DFT results

Formula & Case & Method & Remark & Result \\
\hline
TiN(111) with θ(O) = 1 at the next N sites and θ(H) = 1/3 on top of the O & reaction O-H* + MoO2Cl2 → O-MoOCl2(OH)*, 0.93 nm² of surface per supercell & r2SCAN+rVV10 & not checked against measurements & energy change of reaction from isolated reactants to adsorbed products -1.49 eV \\
C on B's site beside P on N's site in free-standing monolayer h-BN & - & r2SCAN+rVV10 + spin-orbit coupling & the conduction band edge is a weakly bound state; such values missed their lab check & donor level (+1/0) below Ec 3.26 eV; acceptor level (0/-1) below Ec 0.20 eV \\
protonolysis reaction MoO2F2(g) + HI(g) → MoO2FI(g) + HF(g) & - & transition-state theory with Eckart tunneling on ωB97M-V//ωB97X-D3(BJ) & this method missed its lab check on rates & log10 P_rxn (per collision, T = 100 °C, high-pressure limit) -11.4; log10 P_rxn (per collision, T = 200 °C, high-pressure limit) -9.8; log10 P_rxn (per collision, T = 300 °C, high-pressure limit) -8.8; log10 P_rxn (per collision, T = 400 °C, high-pressure limit) -8.0 \\
Ir(cyclo[CCHCHCHCH])(CO)2 adsorbed on Si-terminated IrSi(011) (axes b < a < c) & - & rev-vdW-DF2 & - & d(Ir_ads–Si_surf), shortest 2.42 Å; shortest adsorbate-surface Ir-Ir bond length 2.79 Å; d(C_ads–Ir_surf), shortest 2.11 Å; d(C_ads–Si_surf), shortest 1.95 Å; max. Ir-C bond length (adsorbate) 2.17 Å; r_max(C–C), adsorbate-internal bonds 1.54 Å \\
the W2N (fcc metal with ordered N in half of its octahedral holes)(001) / bcc W(110) junction & listed from the bottom up, matched at 3:8 surface cells, strained by up to 2.3%, each crystal's close-packed rows turned from the last one's by 8° & PBEsol + spin-orbit coupling + Landauer transport & the same calculation in r2SCAN missed its lab check on sharp joins of pure metals; an idealized interface; may not be converged; a lower structure may exist & resistance-area product 3.42 fΩ m²; average electron reflection probability R from the lower W2N side 70.3 %; mean electron reflectance for downward incidence from the upper W 73.0 %; G/A (Landauer) 0.2092 ×10¹⁵ S/m² \\
In-Ga-Zn oxide (amorphous, 2:1:1 metal atomic ratio) & O atom (neighbours Ga at 1.88 Å (which has 2 O), Zn at 2.04 Å (4 O), Zn at 2.19 Å (5 O), In at 2.29 Å (6 O); 3.13 Å from the defect) at an O vacancy holding one H (charge 0; as H on metal; the missing O was bonded to 1 In, 1 Ga and 1 Zn; nearest metals Zn at 2.0 Å, Ga at 2.2 Å, In at 2.2 Å, Ga at 3.0 Å and Zn at 3.5 Å) & r²SCAN & a learned potential made the glass; the structure isn't a minimum in HSE06; it may ionize in a larger cell; this form is never the stable one in HSE06 & s-projected atomic spin population (PAW sphere) 0.008 electrons; p spin population ρp inside the atom's PAW sphere 0.093 electrons \\
the first transition state in the aqueous cleavage of the Si-Si bond of Si(SiH3)(CH3)(OH)-SiH3 (a cluster model of silicon with carbon) by OH⁻ & 3 further explicit waters, etchant at 1 mol/L, associative path; at this point: Si-O forms and H transfer & B3LYP-D4/C-PCM & - & Si–Si distance to the leaving group 2.352 Å; magnitude of the imaginary frequency ν‡ 810 cm⁻¹; Si-O distance (forming bond) 2.899 Å; angle between the forming bond and the leaving-group bond 71 degrees \\
Si_Al at the Al3Sc(111)/α-quartz SiO2(0001) coincidence interface with O-terminated SiO2 & 1 solute per 0.87 nm², 3:4 surface unit cell match, twist angle 30°, SiO2 strain 1.7% and 1.7% & RPBE & not checked against measurements; an idealized interface, with no sites tried inside the SiO2; the partner has distorted; a lower structure may exist & energy change on moving the solute from a substitutional site in bulk Al3Sc to the most stable segregation site -0.61 eV \\